Calculated properties

Compound; Space group; Theory; Remark; Energy of mixing from Na2S and Na2Se in the Fm-3m structure [meV/atom]
Na8Se3S; Pm-3m; WC; doubtful: it includes the strain energy of another functional's geometry; 2.967
Na4SeS; P4/mmm; r2SCAN; doubtful: it includes the strain energy of another functional's geometry; 4.144